Computed values

NiBi2 [Pa-3] by r2SCAN+SOC -> electronic density of states near the Fermi level (within about 0.4 eV) 0.522 states/eV per atom
hafnium germanide (HfGe2), slab cut parallel to the (100) plane, about 8 Å thick, with lead in place of the outermost germanium by PBEsol -> electronic density of states near the Fermi level (within about 0.2 eV) 0.584 states/eV per atom
La2NiGeO6 [C2/m, no. 12] by r2SCAN+rVV10 (remark: not the ground state) -> maximum local spin moment 1.675 μB
Sc4Pd2Al intermetallic [R-3m, no. 166], neutral V_{Pd} defect, supercell of 28 atoms by r2SCAN -> average outward relaxation of the first-neighbor shell around the defect -0.053 Å, maximum host-atom displacement Δr_max 0.455 Å
BaPtBi3 intermetallic [P1, no. 1], Cs_{Ba} defect, substitution level 1/6 by HSE06 -> electronic density of states near the Fermi level (within about 0.4 eV) 0.417 states/eV per atom
Sr5Pd2Sn intermetallic [Fmmm, no. 69], neutral Sn_{i} defect, 32 atoms per supercell, pure elements as reference by r2SCAN+D3(BJ)-ATM (remark: doubtful: a label or description may not fit the structure that was computed) -> defect formation enthalpy ΔHf -0.49 eV
Y6PdBi2 intermetallic [P-62m, no. 189] by PBEsol -> electronic density of states near the Fermi level (within about 0.2 eV) 1.464 states/eV per atom, Hill shear modulus 32.41 GPa, E_VRH 82.85 GPa, C11 102.3 GPa, C12 47.09 GPa, C13 42.41 GPa
YbBO3 [R-3c, no. 167], neutral V_{Yb} defect, supercell of 40 atoms by PBEsol (remark: 4f levels left out; 4f moments left out) -> total spin moment per cell 2.999 μB, maximum local spin moment 0.273 μB
Rh3In intermetallic [Pmmn, no. 59], (100) facet, 4.5 Å thick film by HSE06 -> calculated energy band gap 0.00 eV
FePt2Zn intermetallic [P4/mmm, no. 123], (110) facet, 9.8 Å thick film by r2SCAN -> net magnetization 0.93 Bohr magnetons per atom
Au5SiSb [P4/mmm] by r2SCAN -> unit-cell edge length a 4.322 Å, c lattice constant 7.047 Å
CdAl2Te4 [P-42m], Mg substituting for Al, 1 in 8 by r2SCAN -> unit-cell edge length a 5.997 Å, c lattice constant 6.461 Å, avg. dopant–NN distance (4 neighbors) 2.803 Å, volume change per atom 0.882 %
Ni3PdAl4Pb4 [P-43m] by PBEsol (remark: doubtful) -> alloy formation enthalpy from the F-43m parent compounds NiAlPb and PdAlPb 2.608 meV per atom
Ru4SiGe [Pmn21, no. 31] by PET-OMat-S (machine-learned potential) -> average volume per atom 13.6 A^3/atom
silver indium aluminum telluride (AgIn4AlTe8) [P-42m, no. 111], I_{Te} defect (next to 1 Al and 2 In), doped with 12.5% iodine by r2SCAN -> unit-cell edge length a 6.368 Å, c lattice constant 12.57 Å, avg. dopant–NN distance (3 neighbors) 3.016 Å, volume change per atom 2.919 %
Ta4Nb3V intermetallic [P4/mmm, no. 123], Pb_{Nb} defect (14-fold site), substitution level 1/12 by PBEsol -> electronic density of states near the Fermi level (within about 0.4 eV) 1.229 states/eV per atom
AuAgC4N4 [P2/c, no. 13], Hg_{Ag} defect, substitution level 1/4 by DD-r2SCANH -> calculated energy separation between the highest filled and lowest empty states 3.177 eV, total spin moment per cell 1 μB, maximum local spin moment 0.341 μB
In3P2As [P63mc, no. 186], neutral V_{P} defect (site 1 of 2), supercell of 36 atoms by MS2 -> calculated largest gap near EF 0.343 eV, calculated energy separation between the highest filled and lowest empty states 0.000 eV
hafnium zirconium tin selenide (HfZrSnSe6) [R3, no. 146], nanosheet, 2-layer-thick film by rVV10 -> energy of cleavage 0.39 J m⁻²
Y2CS [P63/mmc, no. 194], (11-20) facet, 3.7 Å thick film by r2SCAN+rVV10 -> electron affinity χ 2.02 eV
Au8Ag2InSn intermetallic [C2/m, no. 12] by PBEsol -> E_form -0.09 eV/atom
GaB2P3 [Cm, no. 8] by HSEsol -> calculated largest gap near EF 0.837 eV, calculated energy separation between the highest filled and lowest empty states 0.837 eV
V5B2C [I4/mcm, no. 140] by PBEsol -> electronic density of states near the Fermi level (within about 0.4 eV) 0.491 states/eV per atom
1T-NbTe2 [P-3m1] by HSE06+D3(BJ) -> electronic density of states near the Fermi level (within about 0.4 eV) 0.473 states/eV per atom
hafnium nickel silicide (HfNi2Si2) [I4/mmm, no. 139], Bi_{Ni} defect, substitution level 1/10 by EV93 -> electronic density of states near the Fermi level (within about 0.4 eV) 0.414 states/eV per atom
scandium silver tin sulfide (ScAgSnS4) [Imma, no. 74], neutral V_{Ag} defect, supercell of 28 atoms by r2SCAN -> average outward relaxation of the first-neighbor shell around the defect -0.058 Å, maximum host-atom displacement Δr_max 0.074 Å
copper iridium aluminum oxide (Cu7IrAl8O16) [C2/m, no. 12], middle pair by PBEsol (remark: doubtful: the moment doesn't fit the electron count, so bands are partly filled on this k-mesh) -> total spin moment per cell 2.798 μB, maximum local spin moment 0.608 μB
calcium nickel germanide (CaNiGe) [P4/nmm, no. 129], (100) facet, 8.3 Å thick film by r2SCAN -> average nearest-neighbor distance 2.498 Å, z_max − z_min of the slab's atomic positions 6.510 Å, separation of the closest pair of atoms 2.296 Å
CoCu2Al8 intermetallic [C2/m, no. 12], (001) facet, 5.0 Å thick film by HSE06 -> E_vac − EF 4.10 eV
γ-GaSe [R3m, no. 160], Zr_{Ga} defect (site 1 of 2), substitution level 1/14 by r2SCAN+rVV10 -> total spin moment per cell 1 μB, maximum local spin moment 0.482 μB
Co2NiGa3 [P4/mmm] by PET-OMat-S (machine-learned potential) -> B0 163 GPa
Ti6Ru4CuRh [I4/mmm] by vdW-DF-C09 -> electronic density of states near the Fermi level (within about 0.4 eV) 0.602 states/eV per atom